DFT results

FeSn4 (P4/mcc, tetragonal) (+1.5% equibiaxial strain in (001)) was studied in GGA-PBEsol, where its electronic DOS in a window of about ±0.2 eV centered on the Fermi energy equals 0.469 states/eV per atom and its average in-plane stress (σ_xx + σ_yy)/2 (tensile > 0) equals 1.198 GPa.

Within MACE-MPA-0 (machine-learned potential), KGaGeO4 (I-4, tetragonal) is found to have a shear modulus (VRH average) of 23.27 GPa, a Young's modulus E in the Hill approximation of 59.74 GPa, a single-crystal elastic constant C11 of 102.2 GPa, a single-crystal elastic constant C12 of 23.58 GPa, a single-crystal elastic constant C13 of 33.04 GPa and a single-crystal elastic constant C33 of 49.80 GPa.

Ag2ZnSnSeTe3 (Cm, monoclinic) was studied in GGA-PBEsol, where its ρ equals 6.014 g/cm^3, its mean NN distance equals 2.592 Å, its lattice parameter along the a axis equals 8.611 Å, its lattice parameter b equals 8.731 Å, its c-axis length equals 7.643 Å and its conventional unit cell angle β equals 124.1 degrees.

Ir4Au5 (I4/mmm, tetragonal) was studied in r2SCAN meta-GGA, where its ρ equals 19.79 g/cm^3, its mean NN distance equals 2.702 Å, its lattice parameter along the a axis equals 10.35 Å, its c-axis length equals 2.747 Å and its mean distance between the gold site and the 10 closest atoms equals 2.815 Å.